{"compound": "3C-SiC", "system": "Au_Si, lowest formation energy configuration for each q", "method": "DFT-HSE06", "remark": "the spin is unsure; it may have changed its form; not checked against measurements", "ε(0/-1) − E_VBM for the lowest-energy orientation under [110] uniaxial stress at +1% strain [eV]": 1.563}